HSE06 ΔSCF on r2SCAN+rVV10 geometries predicts that a surface O atom (bonded to Si; accepting an H bond from N, accepting an H bond from O; 0.4 Å below the adsorbate-free surface's top heavy atom) beside reacted SiMe3(NMe2) (turned into C5H16NSi (with H from the slab, with no bond to the surface)) on α-quartz SiO2(10-10) with 7.6 vicinal silanols per nm² (coverage 0.76 per nm²) (remark: its lab check passed, but had no case like this; other products may be lower) has a core-level O 1s binding energy (from the vacuum level of the adsorbate-free surface, calibrated to one measured line) of 536.03 eV and a core-level O 1s binding-energy shift (relative to the substrate's own line) of -2.06 eV. HSE06 ΔSCF on r2SCAN+rVV10 geometries predicts that a surface O atom (bonded to Hf, and to C of the adsorbate; 0.5 Å above the adsorbate-free surface's top heavy atom) beside reacted CF2 (split into CF (on Hf and O) and F (on Hf)) on clean monoclinic HfO2(-111) surface (coverage 0.76 per nm²) (remark: its lab check passed, but had no case like this; other products may be lower) has a core-level O 1s binding energy (from the vacuum level of the adsorbate-free surface, calibrated to one measured line) of 538.01 eV and a core-level O 1s binding-energy shift (relative to the substrate's own line) of 2.53 eV.